Calculated properties

r²SCAN predicts that Cl on an Al site at the Al-terminated θ-CuAl2(001)/Ta-terminated WC-type TaN(0001) coincidence interface (Al-site substitutional solute 3.2 Å off the interface plane, 1 solute per 1.08 nm², 3:15 surface-cell ratio, 15° in-plane rotation, TaN under 0.1% and -3.7% strain) (remark: not checked against measurements; an idealized interface, with no sites tried inside the TaN; the solute relaxes over 1 Å off that site) has a solute binding energy relative to a substitutional site in bulk CuAl2, negative if bound of -1.53 eV.
r²SCAN gives Sn substitution for Cu at the (112)[1-10] symmetric tilt GB in CuAl2 (θ phase) (solute swapped for a Cu atom 1.5 Å from the plane of the boundary, one per 0.83 nm² of boundary area) (remark: not checked against measurements) a solute binding energy relative to a substitutional site in bulk CuAl2, negative if bound of -0.23 eV.